Computed values

Q: What does r2SCAN give for ZrCdSeO₆ (#149) (using the CdTiSeO₆ cell parameters) (remark: without LO-TO splitting)?
A: The highest optical phonon frequency at Γ is 747 cm^-1.

Q: What does HSE06 give for ordered In₀.₅Ga₀.₂₅Al₀.₂₅P (#8)?
A: The mass per unit volume is 4.079 g cm⁻³, the average nearest-neighbor distance ⟨dNN⟩ is 2.413 angstrom, the cell length a is 13.30 angstrom, the unit-cell parameter b is 4.012 angstrom, the c is 6.972 angstrom and the conventional-cell β is 99.87 °.

Task: estimate the r2SCAN result for Mg₂Ag₂Sr₃P₄ (#164).
Answer: average volume per atom 23.4 A^3/atom

Task: estimate the r2SCAN result for Cu₅Mo (#65) (remark: without LO-TO splitting).
Answer: highest optical phonon frequency at Γ 262 cm^-1

Q: What does DD-r2SCANH give for GaLiRb₂F₆ (#225)?
A: The computed Eg^dir is 12.57 eV.

Task: estimate the r2SCAN result for B₃N₂As (#119) (under uniaxial strain of -3.6% in the [001] direction).
Answer: strain energy Es 16.39 meV atom⁻¹ and uniaxial stress (tension positive) -17.27 GPa

Task: estimate the PBEsol+DMFT result for molybdenum dinitride (#187).
Answer: largest long-lived d-shell local moment in the paramagnetic state 0.034 μB and instantaneous d-shell moment (maximum over sites) 1.664 μB

Task: estimate the r2SCAN result for Hg₂CuBSe₂S₂ (#31).
Answer: mh* (harmonic average over directions) 0.233 m0, Hill shear modulus 25.91 GPa, polycrystalline Young's modulus (Hill) 69.12 GPa, ν_VRH 0.334 and longitudinal wave speed cL in a polycrystal 3.879 km s⁻¹

Q: What does r2SCAN give for MgHgZnS3 (Cm)?
A: The computed E_gap is 1.77 eV.

Task: estimate the HSE06 result for NiW₂ (#140).
Answer: incompressibility 319 GPa

Q: What does BEEF-vdW give for Y2ZrC2N (C2/m)?
A: The average volume per atom is 14.7 A^3/atom.

Task: estimate the BEEF-vdW result for ordered Hg₀.₆Zn₀.₄Te (#119) (under uniaxial strain of +2.4% in the [001] direction).
Answer: computed E_gap 0.00 eV

Q: What does BEEF-vdW give for SnHgCuAgSe₄ (#82)?
A: The average volume per atom is 28.2 A^3/atom.

Task: estimate the PET-OMat-S (machine-learned potential) result for ordered Sn₀.₄Si₀.₁Ge₀.₅ (#8).
Answer: enthalpy of formation 0.06 eV per atom

Q: What does r2SCAN give for Rb2PdS2 (Immm) (+1% uniaxial strain along [100])?
A: The maximum distance from S to its first-shell neighbors is 2.397 angstrom and the mean transverse strain ε_trans is -0.258 %.

Task: estimate the LDA result for CdZnPb2Bi4 (I-4).
Answer: minimum optical phonon frequency ω_min at the Γ point (imaginary modes negative) 19.00 cm^-1

Q: What does PBEsol+SOC give for In₃Ti₂La (#123)?
A: The computed E_gap is 0.00 eV.

Task: estimate the BLYP result for wurtzite zinc(II) oxide (+1.5% [11̄00]/[112̄0] shear strain).
Answer: strain energy Es 0.452 meV atom⁻¹ and shear component of the stress tensor 0.717 GPa

Task: estimate the PBEsol result for InAlPSb (R3m) (remark: doubtful: differences from other cells or methods may come from unequal k-meshes, smearings or other settings).
Answer: minimum optical phonon frequency ω_min at the Γ point (imaginary modes negative) 30.11 cm^-1

Task: estimate the GW (G0W0 from r2SCAN) result for ordered In₀.₈Al₀.₂As (#160).
Answer: computed E_gap 0.80 eV

Task: estimate the LDA result for ordered Sr₀.₅Ca₀.₅Ag (#225).
Answer: average volume per atom 24.9 A^3/atom

Q: What does LDA give for lithium hydride (#160) (biaxial ε∥ = -1.5%, (0001) plane)?
A: The strain energy Es is 2.104 meV atom⁻¹ and the mean biaxial stress (tension positive) is -1.930 GPa.

Task: estimate the PBEsol result for Hg₆S₃Se₂Te (#156) (using the Cd₆S₃Se₂Te cell parameters).
Answer: computed E_gap 0.00 eV

Q: What does optPBE-vdW give for CuIn₅ (#164)?
A: The mean density of states in a window of roughly ±0.2 eV centred on EF is 0.472 states/eV per atom.

Q: What does r2SCAN give for SnMn₂ (#129) (remark: doubtful)?
A: The minimum optical phonon frequency ω_min at the Γ point (imaginary modes negative) is 75.57 cm^-1.

Q: What does MS-PBEl give for antiperovskite InLa₃O (#221)?
A: The mean density of states in a window of roughly ±0.2 eV centred on EF is 0.576 states/eV per atom.

Task: estimate the PBEsol result for rock-salt gallium(II) telluride (under uniaxial strain of -2% in the [111] direction).
Answer: minimum optical phonon frequency ω_min at the Γ point (imaginary modes negative) 89.36 cm^-1

Task: estimate the r2SCAN+D3(BJ)-ATM+SOC result for InGa2BAs4 (Cm) (remark: doubtful: the gap is so narrow that the bands may be inverted).
Answer: mh* (harmonic average over directions) 0.080 m0

Task: estimate the PBEsol on HSE06 bands with spin–orbit coupling result for AlIn₂N₃ (#119).
Answer: mean mobility of electrons over crystal directions at 300 K 1578 cm2/V·s, basal-plane electron mobility at 300 K 1667 cm2/V·s, electron mobility along the c axis at 300 K 1402 cm2/V·s, mean electron mobility in the plane of strain at 300 K 1667 cm2/V·s, electron mobility perpendicular to the strained plane at 300 K 1402 cm2/V·s and 300 K hole mobility μp, avg. over crystal directions 78.45 cm2/V·s

Task: estimate the PET-OMat-S (machine-learned potential) result for Zn₆MgS₇ (#160).
Answer: mean κ_lat (T = 300 K) 17.42 W m-1 K-1, basal-plane (⊥ c) lattice thermal conductivity at T = 300 K 18.42 W m-1 K-1, c-axis lattice thermal conductivity at 300 K 15.43 W m-1 K-1 and average lattice thermal conductivity of the isotopically pure crystal at 300 K 18.24 W m-1 K-1

Q: What does HSE06 give for Lu₃AcO₆ (#8)?
A: The me* is 0.53 m0.

Q: What does PBEsol give for ordered In₀.₅Ga₀.₅P₀.₂₅As₀.₇₅ (#160) (biaxial ε∥ = +3%, (101̄0) plane)?
A: The minimum optical phonon frequency ω_min at the Γ point (imaginary modes negative) is 38.17 cm^-1.